Calculated properties

PBEsol gives a sheet of Fe2SeTe a work function φ of 4.5 eV.

r2SCAN predicts that L12 Ni3Fe (Pm-3m, no. 221) has a DOS within ~0.2 eV of E_F of 0.594 states/eV per atom, a Fermi-surface average of v_F of 3.892 10⁵ m/s, a spin polarization P close to the Fermi level of -58.02 % and a max. atomic spin moment m_s of 3.163 Bohr magnetons. Measurements on Ni3Fe (Pm-3m) find an ordered moment of 2.97 μB (Cu3Au type (L1_2), for Fe, 298 K, neutron diffraction and magnetization).

r2SCAN gives MoRu2Ir2Al4 (P3m1, no. 156) a DOS within ~0.2 eV of E_F of 0.690 states/eV per atom.

PBE predicts that Mn6FeNi7 (P4/mmm, no. 123) has a magnetic moment of 2.1 μ_B/atom.